ordered Hg$_{0.25}$Zn$_{0.75}$S (P3m1), -1% biaxial strain parallel to (0001); r²SCAN (remark: doubtful); average electronic part of the relative permittivity: 6.152; mean long-wavelength refractive index: 2.480
InYAl$_2$N$_4$ (P3m1), -3% biaxial strain parallel to (0001); AK13; average electronic part of the relative permittivity: 5.274; mean long-wavelength refractive index: 2.296
NaBaHgBi (F$\bar{4}$3m); GGA-PBEsol (remark: doubtful); average electronic part of the relative permittivity: 25.25; mean long-wavelength refractive index: 5.025
LiSc$_2$NbO$_6$ (P2$_1$/c); GGA-PBEsol; average electronic part of the relative permittivity: 5.061; mean long-wavelength refractive index: 2.250
ordered Ga$_{0.5}$Al$_{0.5}$As (P$\bar{4}$m2), under +3.6% shear between [100] and [001]; GGA-PBEsol (remark: doubtful); average electronic part of the relative permittivity: 11.47; mean long-wavelength refractive index: 3.387
BaSiTe$_3$ (C2/m); EV93 (remark: doubtful); average electronic part of the relative permittivity: 7.317; mean long-wavelength refractive index: 2.705
Rb$_2$Sn$_2$O$_3$ (R$\bar{3}$m), under +2.4% shear between [1$\bar{1}$00] and [0001]; GGA-PBEsol (remark: doubtful); average electronic part of the relative permittivity: 5.252; mean long-wavelength refractive index: 2.292
ScNbO$_4$ (Cmmm), uniaxially strained by +1.6% along [100], zero transverse strain; HLE16; average electronic part of the relative permittivity: 5.743; mean long-wavelength refractive index: 2.396
InScB$_2$N$_4$ (P3m1); DFT-LDA (remark: doubtful); average electronic part of the relative permittivity: 7.269; mean long-wavelength refractive index: 2.696
MgHgCdS$_3$ (P3m1), lattice parameters set to MgHgZnS$_3$ values; GGA-PBEsol (remark: doubtful); average electronic part of the relative permittivity: 6.689; mean long-wavelength refractive index: 2.586
Ti$_2$SiGeO$_8$ (I$\bar{4}$m2); EV93; average electronic part of the relative permittivity: 5.780; mean long-wavelength refractive index: 2.404; birefringence Δn (n$_e$ − n$_o$): -0.020
Na$_5$AuAs$_2$ (R$\bar{3}$m); GGA-PBEsol (remark: doubtful); average electronic part of the relative permittivity: 9.463; mean long-wavelength refractive index: 3.076
Al2BAs3 (Imm2); GGA-PBEsol (remark: doubtful); average electronic part of the relative permittivity: 10.83; mean long-wavelength refractive index: 3.292
CsSbTe$_2$ (R3m); GGA-PBEsol (remark: doubtful); average electronic part of the relative permittivity: 13.01; mean long-wavelength refractive index: 3.607
NaMgSb (P4/nmm), uniaxial strain ε = +1% along [110]; GGA-PBEsol (remark: doubtful); average electronic part of the relative permittivity: 9.446; mean long-wavelength refractive index: 3.073
LiSr$_2$AgP$_2$ (P$\bar{6}$m2); GGA-PBEsol (remark: doubtful); average electronic part of the relative permittivity: 10.94; mean long-wavelength refractive index: 3.307
Ba2FeH6 (Fm-3m); GGA-PBEsol (remark: doubtful); average electronic part of the relative permittivity: 4.934; mean long-wavelength refractive index: 2.221
C$_7$H$_5$N$_3$S$_6$ (P$\bar{1}$); r²SCAN (remark: doubtful); average electronic part of the relative permittivity: 4.880; mean long-wavelength refractive index: 2.209
Cs$_2$PoI$_6$ (Fm$\bar{3}$m); GGA-PBEsol; average electronic part of the relative permittivity: 5.514; mean long-wavelength refractive index: 2.348; birefringence Δn (n$_e$ − n$_o$): 0.000
PbHg$_3$SeTe$_3$ (Pmm2); GGA-PBEsol (remark: doubtful); average electronic part of the relative permittivity: 13.17; mean long-wavelength refractive index: 3.629
ordered AgCl$_{0.5}$I$_{0.5}$ (P3m1); GGA-PBEsol (remark: doubtful); average electronic part of the relative permittivity: 4.984; mean long-wavelength refractive index: 2.232
Sc3In2N5 (Immm), -1.5% biaxial strain in the (100) plane; GGA-PBEsol (remark: doubtful); average electronic part of the relative permittivity: 9.748; mean long-wavelength refractive index: 3.122
AlIn$_2$N$_3$ (Cmc2$_1$); GGA-PBEsol (remark: doubtful); average electronic part of the relative permittivity: 7.005; mean long-wavelength refractive index: 2.647
B$_4$P$_3$As (I$\bar{4}$2m), uniaxial strain ε = -1% along [001]; GGA-PBEsol (remark: doubtful); average electronic part of the relative permittivity: 9.560; mean long-wavelength refractive index: 3.092